DFT results

We ran PBE on Al2 P1 Sb1 (P-4m2, no. 115) (remark: doubtful: it includes the strain energy of another functional's geometry) and found that its energy of mixing from AlSb and AlP in the F-43m structure is 74.07 meV/atom.